Q: What does r2SCAN meta-GGA give for BaMg₂AgAu in #107?
A: The mean Bader charge (Ba) is 1.25 e, the mean Bader charge (Mg) is 1.34 e, the mean Bader charge (Ag) is -1.73 e and the mean Bader charge (Au) is -2.20 e.

Task: estimate the r2SCAN+rVV10 result for KLi₂AsSe₄ in #121.
Answer: mean Bader charge (K) 0.80 e, mean Bader charge (Li) 0.89 e, mean Bader charge (As) 0.69 e and mean Bader charge (Se) -0.82 e

Q: What does r2SCAN meta-GGA give for Mg₂Co₃ in #12?
A: The mean Bader charge (Mg) is 1.50 e and the mean Bader charge (Co) is -0.99 e.

Q: What does r2SCAN meta-GGA give for V₆MnRu₅ in #71?
A: The mean Bader charge (V) is 1.04 e, the mean Bader charge (Mn) is -0.35 e and the mean Bader charge (Ru) is -1.18 e.

Q: What does r2SCAN+rVV10 give for UCl₃·7H₂O in #2?
A: The mean Bader charge (U) is 2.33 e, the mean Bader charge (O) is -1.25 e, the mean Bader charge (H) is 0.62 e and the mean Bader charge (Cl) is -0.75 e.

Q: What does r2SCAN meta-GGA give for Co₉Ge₄B₂ in #121?
A: The mean Bader charge (Co) is 0.03 e, the mean Bader charge (Ge) is 0.07 e and the mean Bader charge (B) is -0.29 e.

Task: estimate the r2SCAN+U result for MgCoSi₂O₆ orthopyroxene.
Answer: mean Bader charge (Mg) 1.77 e, mean Bader charge (Co) 1.43 e, mean Bader charge (Si) 3.32 e and mean Bader charge (O) -1.64 e

Q: What does r2SCAN+rVV10 give for La₇Fe₂Bi₃ in #65?
A: The mean Bader charge (La) is 1.01 e, the mean Bader charge (Fe) is -1.13 e and the mean Bader charge (Bi) is -1.61 e.